Calculations on B2 NiAl (Pm-3m) (+2% uniaxial strain along [110], other dimensions held) with EAM (force field) yield a ΔE vs. the undeformed cell of 3.860 meV atom⁻¹ and a longitudinal stress in uniaxial tension (+) or compression (−) of 5.314 GPa.
With PBEsol, we obtain for ordered Sc2Hf0.5Zr0.5Co3 (I4/mmm) a mixing energy relative to Sc2ZrCo3 and Sc2HfCo3 in the P4/mmm structure of 0.291 meV atom⁻¹, a Poisson's ratio ν_H in the Hill approximation of 0.299, a polycrystalline longitudinal sound velocity of 5.404 km s⁻¹, a polycrystalline transverse sound velocity of 2.896 km s⁻¹ and a θ_D^el of 391.1 K.
With r2SCAN, we obtain for BaCuAl2 (R-3m) a calculated E_g of 0.00 eV.
With LDA, we obtain for NiCuZnAl (F-43m) (on the lattice of PdCuZnAl) an electronic DOS in a window of about ±0.2 eV centered on the Fermi energy of 0.346 states/eV per atom, an average electron speed at the Fermi level of 9.108 10⁵ m/s and a maximum site-projected spin moment of 0.000 μB.
With r2SCAN, we obtain for TiAu4 (I4/mmm) (remark: doubtful: it relaxed to a cell whose proportions differ from the given one's by over 8%) an atomic volume of 18.5 Å³ per atom.
With HSE06, we obtain for LaLu3S4TeSe (P1) a crystal density of 5.696 g/cm3, an average nearest-neighbor distance of 2.718 Å, an a of 6.745 Å, a length of lattice vector b of 6.759 Å, a unit-cell edge length c of 7.382 Å and an average distance from Lu to its 6 nearest neighbors of 2.780 Å.
Calculations on GaPSe4 (P-42c) with HSE06+D3 yield an atomic volume of 28.7 Å³ per atom.
With AFQMC, we obtain for zinc-blende BeSe (F-43m) an atomic volume of 16.9 Å³ per atom.